Calculated properties

r²SCAN predicts that MgTiN2 (I41/amd) (no spin) has a density of 4.29 g/cm³ and a cohesive energy of 5.52 eV/atom.
r2SCAN+rVV10 predicts that Mg2SiS4 (I-4) has a density of 2.22 g/cm³, an energy above competing phases of 105 meV/atom and a cohesive energy of 4.20 eV/atom.
r²SCAN predicts that NaAuO2 (C2/m) has a density of 7.84 g/cm³ and a cohesive energy of 3.44 eV/atom.
In the lab, Bi2O3 (P21/c) shows a cohesive energy of 1735.6 kJ/mol (298.15 K, enthalpy of atomisation at 298 K). In the lab, Bi2O3 (monoclinic, P21/c) shows a density of 9200 kg/m³. GGA-PBE predicts that bismuth sesquioxide (Pnma) has a density of 9.00 g/cm³, an energy above competing phases of 47 meV/atom and a cohesive energy of 4.03 eV/atom.